First-principles data

With DD-PBE0 on HSE06 geometries, we obtain for a magnesium substitutional on hafnium in orthorhombic HfO$_{2}$ in No. 29 (charge -1, spin 1/2, about C1 symmetry, nucleus: O with 3 Hf at 2.02 to 2.21 Å, 2.6 Å from the atom with the most spin) (remark: this charge is never the stable one; the electron may be partly the host's own) a Fermi contact hyperfine coupling a$_{iso}$ of ¹⁷O of -11.9 MHz, an axial component of the ¹⁷O hyperfine tensor, (A∥ − A$_{iso}$)/2 of -12.4 MHz, a ¹⁷O NQCC of 1.95 MHz and a Voronoi atomic spin population ρ of 0.070 electrons.
With r2SCAN, we obtain for a carbon substitutional on arsenic next to an oxygen substitutional on arsenic in AlAs (charge 0, atom: Al with 1 C at 1.94 Å and 2 As at 2.45 Å, 1.9 Å from the defect) a ground-state partial charge on aluminum from Bader analysis of 2.00 e and an Al Bader charge variation ΔQ with respect to the perfect lattice of 0.01 e.